{"formula": "C2NbSc", "sg": "#194", "xc": "DFT (r2SCAN)", "average volume of scandium atoms by Bader partitioning [Å^3]": 9.0, "average volume of niobium atoms by Bader partitioning [Å^3]": 11.5, "average volume of carbon atoms by Bader partitioning [Å^3]": 13.3}
{"formula": "GaNiTe", "sg": "#166", "xc": "r2SCAN+rVV10", "average volume of nickel atoms by Bader partitioning [Å^3]": 13.6, "average volume of gallium atoms by Bader partitioning [Å^3]": 14.4, "average volume of tellurium atoms by Bader partitioning [Å^3]": 29.5}
{"formula": "calcium metatantalate", "sg": "#136", "xc": "DFT (r2SCAN)", "average volume of calcium atoms by Bader partitioning [Å^3]": 11.3, "average volume of tantalum atoms by Bader partitioning [Å^3]": 9.2, "average volume of oxygen atoms by Bader partitioning [Å^3]": 13.9}
{"formula": "Ca2O6OsY", "sg": "#14", "xc": "DFT (r2SCAN)", "average volume of calcium atoms by Bader partitioning [Å^3]": 11.9, "average volume of yttrium atoms by Bader partitioning [Å^3]": 12.0, "average volume of osmium atoms by Bader partitioning [Å^3]": 10.7, "average volume of oxygen atoms by Bader partitioning [Å^3]": 13.6}
{"formula": "Mn2RuV3", "sg": "#123", "xc": "DFT (r2SCAN)", "average volume of vanadium atoms by Bader partitioning [Å^3]": 10.9, "average volume of manganese atoms by Bader partitioning [Å^3]": 14.6, "average volume of ruthenium atoms by Bader partitioning [Å^3]": 18.4}
{"formula": "Pr3TiSb5", "sg": "P63/mcm", "xc": "r2SCAN+rVV10", "average volume of praseodymium atoms by Bader partitioning [Å^3]": 21.6, "average volume of titanium atoms by Bader partitioning [Å^3]": 12.1, "average volume of antimony atoms by Bader partitioning [Å^3]": 33.2}
{"formula": "Ni2SnZr2", "sg": "#127", "xc": "DFT (r2SCAN)", "average volume of zirconium atoms by Bader partitioning [Å^3]": 14.2, "average volume of nickel atoms by Bader partitioning [Å^3]": 16.8, "average volume of tin atoms by Bader partitioning [Å^3]": 23.5}
{"formula": "RbPdHBr6", "sg": "P-1", "xc": "r2SCAN+rVV10", "average volume of rubidium atoms by Bader partitioning [Å^3]": 28.6, "average volume of palladium atoms by Bader partitioning [Å^3]": 14.3, "average volume of hydrogen atoms by Bader partitioning [Å^3]": 3.4, "average volume of bromine atoms by Bader partitioning [Å^3]": 34.3}
{"formula": "SrNi3Pd4O12", "sg": "Im-3", "xc": "r2SCAN+U", "average volume of strontium atoms by Bader partitioning [Å^3]": 14.4, "average volume of nickel atoms by Bader partitioning [Å^3]": 9.4, "average volume of palladium atoms by Bader partitioning [Å^3]": 10.8, "average volume of oxygen atoms by Bader partitioning [Å^3]": 10.6}
{"formula": "AuF6Ra", "sg": "#2", "xc": "DFT (r2SCAN)", "average volume of radium atoms by Bader partitioning [Å^3]": 26.6, "average volume of gold atoms by Bader partitioning [Å^3]": 13.1, "average volume of fluorine atoms by Bader partitioning [Å^3]": 14.0}
{"formula": "ilmenite CoMnO3", "xc": "r2SCAN+U", "average volume of cobalt atoms by Bader partitioning [Å^3]": 8.9, "average volume of manganese atoms by Bader partitioning [Å^3]": 6.7, "average volume of oxygen atoms by Bader partitioning [Å^3]": 11.0}
{"formula": "O12PaRb2Te3", "sg": "#166", "xc": "DFT (r2SCAN)", "average volume of rubidium atoms by Bader partitioning [Å^3]": 30.2, "average volume of protactinium atoms by Bader partitioning [Å^3]": 15.8, "average volume of tellurium atoms by Bader partitioning [Å^3]": 9.1, "average volume of oxygen atoms by Bader partitioning [Å^3]": 16.0}